{"formula": "C6H8N2O2", "sg": "#14", "case": "P = 8 GPa", "xc": "DD-RSH-CAM", "theoretical E_g (direct) [eV]": 4.209}
{"formula": "Sn9Si7", "sg": "P3m1", "xc": "OFR2", "DOS within ~0.4 eV of E_F [states/eV per atom]": 0.158}
{"formula": "MgSnS2", "sg": "P4/nmm", "case": "on the lattice of MgSnSe2", "xc": "SOGGA", "optical reflectance for 589 nm light [%]": 38.82, "n at 589 nm": 4.027, "n at 193 nm": 1.946, "absorption index k at 193 nm": 1.833}
{"formula": "titanium oxide TiO", "sg": "#189", "xc": "LAK", "theoretical VBM–CBM gap [eV]": 0.0}